r2SCAN+rVV10 on r2SCAN geometries gives an extra Al atom in amorphous Y2O3 (mean over cells' lowest sites) (remark: not checked against measurements; a learned potential made the glass; charge or spin leaves the guest in some cells; a charge between them is left out, as it didn't stay on the guest) a (+3/+1) charge transition level above the VBM of 3.39 eV.

LAK gives ThCr2Si2-type Co2SrSi2 (r2SCAN lattice parameters and atomic positions) a ρ₀λ product along a (constant mean free path approximation) of 23.9 ×10⁻¹⁶ Ω m², a ρ₀λ product along c (constant mean free path approximation) of 17.7 ×10⁻¹⁶ Ω m² and a product of bulk resistivity and electron mean free path ρ0λ (constant λ, conductivity averaged over directions) of 21.4 ×10⁻¹⁶ Ω m².

scalar-relativistic MP2 gives an isolated neutral Cr–Ba atom pair (lowest potential curve found, separated-atom asymptote set to zero) (remark: not checked against measurements) an interaction potential at an internuclear distance of 0.9 Å of 253.9 eV, an interaction potential at an internuclear distance of 1 Å of 158.5 eV, an interaction potential at an internuclear distance of 1.1 Å of 102.3 eV, an interaction potential at an internuclear distance of 1.2 Å of 67.56 eV, an interaction potential at an internuclear distance of 1.3 Å of 43.36 eV and an interaction potential at an internuclear distance of 1.4 Å of 27.70 eV.

rev-vdW-DF2//PBE0-D3(BJ) predicts that the gas-phase reaction Mo(N(CH3)2)4 → Mo(N(CH3)2)3(CH3N) + CH3 (remark: not checked against measurements) has a ΔrH(298 K) of 162.2 kJ/mol.

PBE0-D4//rev-vdW-DF2 gives gaseous Ti2(OiPr)4Cl4 in the saturated vapor over solid Ti2(OiPr)4Cl4 (molecular crystal, space group P21/c, 2 formula units per primitive cell) (remark: the same calculation in rev-vdW-DF2 missed its lab check on differences between like compounds; melting and decomposition are ignored; this method overstates metal-organics' vapor pressures, on average over tenfold; a very soft mode may overstate the entropy and pressure) a molar fraction at a saturation vapour pressure of 1 Torr of 2.6e-07.

HSE06 hybrid DFT predicts that an interstitial K atom in zinc-blende SiGe (ordered alloy, lowest-energy configuration along the migration path) (remark: a rival form or path lies close; not checked against measurements) has a principal value of the isotropic elastic dipole tensor, P, for q = +1 and EF = E_VBM (positive = expansive) of 15.2 eV.

r2SCAN+rVV10 gives an individual Rh adatom on the (110) face of rhodium (remark: this method missed its lab check on metal adatoms; functionals disagree on its spin; the slab's magnetism may be an artefact) an adatom adsorption energy, E_ads = E(slab+atom) − E(slab) − E(atom) of -5.165 eV.

PBE0-D3(BJ)/SMD//B3LYP-D4 predicts that the aqueous cleavage of the Si-O bond of Si(OH)2-O in the ring Si(OH)2O(Si(OH)2O)2 (a cluster model of strained SiO2) by OH⁻ (3 further explicit waters, etchant at 1 mol/L, associative path) (remark: this method missed its lab check) has a free energy of the pre-reaction complex with respect to the isolated reactants at 25 °C of -42.1 kJ/mol, a Gibbs activation energy ΔG‡ of TS1 measured from the separate reactants (2 H transfers with formation of the Si-O bond, 25 °C) of 16.7 kJ/mol, a free energy of the adduct intermediate relative to the isolated reactants at 25 °C of -13.1 kJ/mol, a Gibbs free energy change ΔG on going from the separated reactants to the second TS (Si–O scission) at 25 °C of 14.1 kJ/mol and a ΔG of the product complex vs. separated reactants (25 °C) of -32.4 kJ/mol.

HSE06 on r2SCAN geometries predicts that a Ga atom (neighbours O at 1.86, 1.90 and 1.98 Å; H at 1.55 Å; nearest metal Zn at 2.86 Å; 1.55 Å from the defect) at an O vacancy holding one H (charge -1; as H on metal; the missing O was bonded to 3 Ga; nearest metals In at 1.6 Å, Zn at 1.7 Å, In at 2.6 Å, Ga at 2.7 Å and Zn at 3.9 Å) in amorphous In-Ga-Zn oxide (In:Ga:Zn = 1:2:1) (remark: such values missed their lab check; a learned potential made the glass; metals trap two of the electrons, and in HSE06 such forms are almost never as stable as charge +1) has a C_Q (e²qQ/h) of ⁷¹Ga of -35.1 MHz and an asymmetry parameter of the nuclear quadrupole interaction of 0.30.

HSE06 on r2SCAN+rVV10 geometries predicts that antipolar orthorhombic (Pbca) HfO2 with Y on 12.5% of the cation sites and compensating vacancies on 3.12% of the O sites, with the dopants filling adjacent cation planes in turn, normal to the polar phase's a axis (σ = 0, Hf28Y4O62 supercell) (remark: not checked against measurements) has a calculated E_gap (counting any defect levels) of 5.52 eV.

harmonic transition-state theory on RPBE//rev-vdW-DF2 predicts that cyclo[C(O)CH2CHCHCHCHCHCH]* + O* → cyclo[C(O)CHCHCHCHCHCHCH]* + OH* on Cu(111) has a log10 of the forward rate constant in s⁻¹ at 200 °C, per site at unit coverages of 7.7, a log10 of the forward rate constant in s⁻¹ at 300 °C, per site at unit coverages of 8.6, a log10 of the forward rate constant in s⁻¹ at 400 °C, per site at unit coverages of 9.3 and a log10 of the reverse rate coefficient in s⁻¹ per surface site at 300 °C, for unit coverages of the reacting species of 5.6.

DFT-LDA predicts that tetragonal (P42/nmc) Hf0.5Zr0.5O2 with Mg on 6.25% of the cation sites and compensating vacancies on 3.12% of the O sites (stress-free, one quasi-random Hf15Zr15Mg2O62 cell) (remark: the same calculation in r2SCAN+rVV10 missed its lab check) has a mean static relative permittivity at constant strain of 37.9, a lowest eigenvalue of the clamped static dielectric tensor of 21.7, an intermediate principal static dielectric constant (strain-clamped) of 39.0 and a maximum principal static dielectric constant, strain-clamped of 53.1.

PBEsol on r2SCAN geometries predicts that a substitutional Cu impurity at the Ti site in TiN (Fm-3m, cubic) (chemical-potential range limited by precipitation of the pure elements or by vacancies forming spontaneously, without other compounds as competing phases) (remark: not checked against measurements) has an E_sol(Cu), Ti-rich, μ_Cu = E_bulk(Cu) of 3.80 eV and an E_sol(Cu), N-rich, μ_Cu = E_bulk(Cu) of 1.26 eV.

r2SCAN on r2SCAN+rVV10 geometries gives an N atom (in C11H24HfN3; bonded to H, 2 C and Hf; donating an H bond to O) of reacted HfCp(NMe2)3 (turned into C11H24HfN3 (with H from the slab, on O)) on a-SiO2 (4.1 OH/nm²) (coverage = 0.69/nm2) (remark: one small patch, and a learned potential made the glass; the surface is metastable, as it has a lower form; other products may be lower) a N Bader charge (ground state) of -1.17 e, a Bader charge on core-ionised N, counting the hole's positive charge of -1.17 e and an increase in the adsorbate's Bader electron population with the core hole (an overestimate of the charge transfer) of 0.06.

rev-vdW-DF2 predicts that the reaction Ir(EtCp)(cod)(g) + 81/4 O2(g) → Ir(s) + 15 CO2(g) + 21/2 H2O(g) (cod: 1,5-cyclooctadiene) (remark: this method missed its lab check, putting depositions too far uphill) has an E_elec(products) − E_elec(reactants) of -83.87 eV, a free energy of reaction, ΔGr, at 200 °C and a partial pressure of 1 bar for each gas of -86.20 eV, a free energy of reaction, ΔGr, at 300 °C and a partial pressure of 1 bar for each gas of -86.78 eV and a free energy of reaction, ΔGr, at 400 °C and a partial pressure of 1 bar for each gas of -87.37 eV.

HSE06 on r2SCAN geometries gives an O atom (bonded to 2 In, 1 Ga and 1 Zn at 1.83 to 2.43 Å) in amorphous In-Ga-Zn oxide (In:Ga:Zn = 5:1:6) (defect-free, quenched sample 2) (remark: such values missed their lab check; a learned potential made the glass) a NQCC C_Q for ¹⁷O of 3.73 MHz.

LC-ωPBE-D3(BJ)/SMD//B3LYP-D4 predicts that the oxidation of Ge(OH)3–SiH3 (SiGe model cluster) at the Ge–Si bond by CH3COOOH(aq) (3 additional explicit water molecules, 1 M etchant, stepwise oxidation) (remark: this method missed its lab check) has a Gibbs energy of the fourth transition state relative to the separated reactants (Ge-O forms, O-O breaks and H transfer, 25 °C) of 77.4 kJ/mol and a ΔG of the product complex vs. separated reactants (25 °C) of -431.1 kJ/mol.

rev-vdW-DF2 predicts that MoCl5(g) + 5/6 (CH3)2NNH2(g) → Mo(s) + 5/3 HCN(g) + 5 HCl(g) (remark: this method missed its lab check, putting depositions too far uphill) has an E_elec(products) − E_elec(reactants) of 3.19 eV, a free energy of reaction, ΔGr, at 200 °C and a partial pressure of 1 bar for each gas of -0.64 eV, a free energy of reaction, ΔGr, at 300 °C and a partial pressure of 1 bar for each gas of -1.31 eV and a free energy of reaction, ΔGr, at 400 °C and a partial pressure of 1 bar for each gas of -1.98 eV.

RPBE//r2SCAN+rVV10 predicts that the ligand transfer F* + AlCl(CH3)2 → CH3* + AlFCl(CH3), which hands CH3 to a top Al atom (originally bonded to 3 O and 3 F) on fluorinated α-Al2O3(0001) with 15.3×10¹⁴ F/cm² (1.37 nm^2 surface supercell) (remark: not checked against measurements; a surface atom is also pulled from its site) has an energy of the adsorbed products relative to the separated reactants, before desorption of 0.77 eV.

PW6B95-D3(BJ)//ωB97X-D3(BJ) gives the oxidative addition reaction Pt(PF3)3 + SiH4 → PtH(SiH3)(PF3)3 in the gas phase (remark: the same calculation in ωB97M-V missed its lab check on transition metals' reaction enthalpies) a ΔrH(298 K) of -30.2 kJ/mol.

r2SCAN+rVV10//rev-vdW-DF2 gives TaNBr3 on N-terminated ε-TaN(10-11) (remark: the same calculation in rev-vdW-DF2 missed its lab check) a formation energy relative to Ta(s), HBr(g), NH3(g) and H2(g) of -7.99 eV.

rev-vdW-DF2 gives Al(CH3CH(CH2)CH3)I2/Al3Ti(110) (Al-terminated) (remark: this method missed its lab check; an adsorbate has partly split; some starts fell apart, so it may be short-lived) a ΔE_ads (negative for stable adsorption) of -2.15 eV and a formation energy relative to Al(s), CH4(g), HI(g) and H2(g) of -1.55 eV.

dielectric-dependent range-separated hybrid r2SCAN gives oxygen vacancy in free-standing single-layer BiOCl (remark: one charge is never the lowest in HSE06 (negative U); such values missed their lab check) a (0/-1) charge transition level above the VBM of 4.38 eV, a (0/-1) charge transition level below the CBM of 0.56 eV, a (0/-1) charge transition level relative to the vacuum level of -4.43 eV, a (-1/-2) charge transition level above the VBM of 3.99 eV, a (-1/-2) charge transition level below the CBM of 0.95 eV and a (-1/-2) charge transition level relative to the vacuum level of -4.82 eV.

r2SCAN+rVV10 gives a vacancy on an outer site of N in free-standing monolayer MoSi2N4 (remark: not checked against measurements) a ΔHf(q = 0) vs N2 gas of 5.69 eV.

unimolecular rate theory on ωB97M-V//PBE0-D3(BJ) gives gaseous CH3CH(OH)CH2NCH2 (10 Pa in N2 carrier gas at 100 Pa) (remark: this method missed its lab check on main-group rates; faster routes may be missing) a log10(k_max / s⁻¹) for total one-step unimolecular decomposition at 100 °C, with k_max an upper bound of -23.0, a log10(k_max / s⁻¹) for total one-step unimolecular decomposition at 200 °C, with k_max an upper bound of -14.4, a log10(k_max / s⁻¹) for total one-step unimolecular decomposition at 300 °C, with k_max an upper bound of -8.3, a log10(k_max / s⁻¹) for total one-step unimolecular decomposition at 400 °C, with k_max an upper bound of -4.1 and a minimum possible temperature for the overall single-step unimolecular decomposition rate to reach 0.01 s⁻¹ of 465 °C.

r2SCAN + T-matrix and Boltzmann transport gives interstitial B in zinc-blende InP (F-43m) (charge +1, no free-carrier scattering, 1e20 defects/cm³) (remark: this method missed its lab check on dopants that give free carriers; the defect's scattering is probably a little low) an avg. phonon-defect scattering rate (ΔIFC only, f = 0.5 THz) of 0.088 ns⁻¹, an avg. phonon-defect scattering rate (ΔIFC only, f = 1 THz) of 4.4 ns⁻¹, an avg. phonon-defect scattering rate (ΔIFC only, f = 1.5 THz) of 90 ns⁻¹, an avg. phonon-defect scattering rate (ΔIFC only, f = 2 THz) of 49 ns⁻¹ and an avg. phonon-defect scattering rate (ΔIFC only, f = 3 THz) of 36 ns⁻¹.

ωB97M-V//ωB97X-D3(BJ) predicts that gaseous NiCp2 (remark: the singlet is spin-contaminated, so the true gap may be twice this) has a singlet energy relative to the triplet of 43.0 kJ/mol.

r2SCAN with HSE06 band edges + a hydrogenic model with r2SCAN's band mass gives a substitutional Si impurity at the As site in cubic GaAs (remark: spin-orbit coupling matters here, and is left out; this method missed its lab check) a (0/-1) charge transition level above the VBM of 0.03 eV and a (0/-1) charge transition level below the CBM of 1.33 eV. Experimentally, GaAs (F-43m) has a defect level above the valence band of 0.035 eV (for Si, acceptor) and a defect level above the valence band of 34.8 meV (for Si, acceptor).

CCSD(T)//ωB97X-D3(BJ) predicts that the gas-phase dissociation SnMeCl → SnMe + Cl (remark: not checked against measurements) has a D_0 of 3.96 eV.

PBEsol on HSE06 geometries predicts that Zr on Hf's site in monoclinic HfO2 (P21/c) (charge -1, spin 1/2, about C1 symmetry, nucleus: Hf with 7 O at 2.05 to 2.25 Å, 5.77 Å from the atom with the most spin) (remark: hardly checked against measurements for such a metal; the orbital term is left out, and may be large; the isotropic part lacks core polarization) has an A_iso(¹⁷⁷Hf) of 10.4 MHz and a ¹⁷⁷Hf dipolar HFC A_dip (A∥ = A_iso + 2A_dip) of -0.34 MHz.

r2SCAN-D4//PBE0-D3(BJ) gives the gas-phase reaction Ti(NMe2)4 + H2 → TiH(NMe2)3 + HNMe2 (remark: not checked against measurements) an apparent enthalpy barrier of the single step at 298 K, relative to infinitely separated reactants of 101.5 kJ/mol.

r2SCAN on r2SCAN+rVV10 geometries predicts that one H2 molecule in porous organosilica glass (SiCOH) with Me/Si = 2/3 (simulation cell: Si27C18O45H54) (remark: not checked against measurements; the glass is a bond-switching model; in some cells a lower path may be missing, or the gas only turns or shifts at the saddle, or the top is approximate, as no saddle converged, or one of the path's saddles is unconfirmed, so the barrier may be too low) has a 5-cell median of the bottleneck energy on the easiest permeation path through the glass, relative to the permeant in vacuum of 0.00 eV and a median diffusion barrier over 5 cells (highest point on the lowest-barrier path through the glass, relative to the lowest-energy site) of 0.03 eV.